Q: What does r2SCAN+rVV10 give for the reaction Si2Cl6(g) → SiCl3* + SiCl3* (dissociative adsorption) at neighbouring atoms of two dimers in one row (bare Si and bare Si) on otherwise H-covered Si(001)-2×1 (2.36 nm² cell)?
A: The length of the shorter of the two new Si–Si bonds in the product is 2.33 angstrom and the d(Si–Si) in the product, longer of two new bonds is 2.34 angstrom.